Simulation summary

Crystal; Symmetry; System; Theory; Total magnetic moment per cell [μB]; Largest on-site spin moment [μB]
monoclinic GaZn2AgSe4; Pm, no. 6; Ge at the Ga position, 1 out of 4; r²SCAN; 0.985; 0.156